Within DFT-LDA, tetragonal ordered LaHg₀.₇₅Zn₀.₂₅ [P4/mmm, #123] (pressurized to 8 GPa) is found to have a density of states within about 0.2 eV of the Fermi level of 0.935 states/eV per atom.

Within HSE, tetragonal CaLa₂Mg [P4mm, #99] (in the unit cell of CaLa₂Zn) is found to have a density of states within about 0.2 eV of the Fermi level of 1.018 states/eV per atom and a mean Fermi velocity of 2.766 10⁵ m/s.